DFT results

Formula, System, Functional, Remark, Isotropic ²⁹Si hyperfine parameter A_iso [MHz], ²⁹Si anisotropic hyperfine parameter b (with A∥ = a + 2b) [MHz]
diamond cubic silicon, "vanadium at a substitutional site, charge 0, spin 1/2, about D2d symmetry, nucleus: Si with 4 Si at 2.35 to 2.36 Å, 5.98 Å from the atom with the most spin, mean of 8 alike", PBEsol on HSE06 geometries, the ground state is unsure; not a gapped ground state in this method; sensitive to the k-mesh; the isotropic part lacks core polarization, 2.31, 0.25